First-principles data

A surface Rh atom (bonded to 9 Rh, and to C of the adsorbate; 0.1 Å above the adsorbate-free surface's top heavy atom) beside reacted ZnEt2 (split into C2H5Zn (on Rh) and C2H5 (on Rh)) on clean Rh(111) surface (coverage 1.01 per nm²) was studied in RPBE ΔSCF on r2SCAN+rVV10 geometries (remark: its lab check passed, but had no case like this; other products may be lower), where its core-level Rh 3d5/2 binding energy (from the Fermi level, calibrated to one measured line) equals 307.04 eV and its core-level Rh 3d5/2 binding-energy shift (relative to the substrate's own line) equals -0.18 eV.